Computed values

PET-OMat-S (machine-learned potential) predicts that KLaMg$_{2}$O$_{4}$ (#123) (+1.5% (001) biaxial strain) has a strain-induced change in total energy of 5.948 meV per atom and an average in-plane stress (σ$_{xx}$ + σ$_{yy}$)/2 (tensile > 0) of 4.141 GPa.